DFT results

We ran DFT-r2SCAN on the neutral V$_{\mathrm{I}}$ defect in a sheet of CoTeI (relative to the pure elements, supercell of 36 atoms) and found that its defect formation enthalpy ΔH$_{f}$ is 1.75 eV.